Calculated properties

| formula | symmetry | functional | real dielectric function ε1(633 nm) | ε2 at 633 nm |
|---|---|---|---|---|
| GaMg₂₃Y₆ | Fm-3m | r²SCAN | -9.7 | 22 |
| Ge₄La₃Ni₂Rh₂ | Immm | r²SCAN | 3.9 | 15 |